DFT results

r2SCAN run on 4H-SiC (P63mc) with Pb on 6.25% of the C sites (3.0×10²¹ cm⁻³), periodic array of neutral dopants, site beside 4 Si (hexagonal), at the undoped r2SCAN lattice, site symmetry 3m, no spin-orbit coupling (remark: not checked against measurements; the structure may be peculiar to so small a cell; another form is close in energy, and other methods may prefer it; the doped cell is a semimetal) finished: change in energy with doping of the lowest level arising from valence band edge splitting = -0.346 eV, spectral weight of the lowest sublevel of the split valence band edge = 70 %, doping-induced shift of the second-lowest sublevel of the split valence band edge = 3.273 eV, weight of the second-lowest split VBM level in the spectral function = 12 %
r2SCAN run on BP (F-43m) with Mg on 3.12% of the B sites (1.3×10²¹ cm⁻³), periodic array of neutral dopants, at the undoped r2SCAN lattice, no spin-orbit coupling (remark: not checked against measurements; its carriers are neither clearly free nor bound; the valence band edge is ill-defined) finished: change in energy with doping of the lowest level arising from valence band edge splitting = -0.801 eV, spectral weight of the lowest sublevel of the split valence band edge = 26 %, doping-induced shift of the second-lowest sublevel of the split valence band edge = 0.339 eV, weight of the second-lowest split VBM level in the spectral function = 71 %